bare InAs(110), etch step (*As)2(*AsBr)InBr → the surface without it + InBr(g) (InBr leaving; once the site has reacted with 1 Br2), 1.57 nm² cell by r²SCAN+rVV10 (remark: the saddle covers only part of the step) => zero-point correction to the activation barrier -0.03 eV
zinc-blende ZnTe, missing Zn atom paired with an interstitial H atom (v_Zn–H_i), charge -1, C3v symmetry by RPBE at r²SCAN's lattice => bond length H-Te (at the defect, 64-site cell, one k-point) 1.690 Å
a free-standing (100) film of 2 cation layers cut from α-PbO2-type (Pbcn) SnO2, indexed on a 4.7 × 5.7 × 5.2 Å cell, bare by r²SCAN+rVV10 (remark: not checked against measurements) => surface energy (mean of both faces) 2.0 J/m2, energy relative to the bulk rutile (P42/mnm) phase 1951.0 meV per cation, energy of the crystal that it was cut from relative to the bulk rutile (P42/mnm) phase 41.3 meV per cation, magnitude of the difference between its faces' vacuum levels 0.00 eV
Si-H bond of SiH2(SiH3)-H, a model cluster for silicon, oxidized by aqueous H2O2 in the presence of NH3, 3 further explicit waters, etchant at 1 mol/L, its parts already together, multistep oxidation by ωB97M-V/C-PCM//B3LYP-D4 (remark: this method missed its lab check) => Gibbs energy barrier at 25 °C (largest rise from the reactants or any minimum reached first) 115.4 kJ/mol, log10 of the Eyring rate per bond in s⁻¹ (25 °C, 1 mol/L of preassociated etchant) -7.4